Y-substituted m-phase Hf0.25Zr0.75O2 (P21/c) with an Y cation fraction of 6.25% and a compensating O-vacancy fraction of 1.56%, stress-free, one quasi-random Zr23Hf7Y2O63 cell by r2SCAN+rVV10 -> mean Born effective charge of Y 3.93 e, mean Born effective charge of Zr 5.25 e, mean Born effective charge of Hf 5.13 e, mean Born effective charge of O -2.61 e